Calculations on a free-standing (101) slab of polar orthorhombic (Pca21) ZrO2 with 7 cation layers (polar axis c, bare) with r2SCAN+rVV10 (remark: not checked against measurements; includes the effect of the field from its faces' net charge; it may have no barrier to the lower form; only metastable) yield an energy relative to the most stable structure found for this film of 28 meV per cation.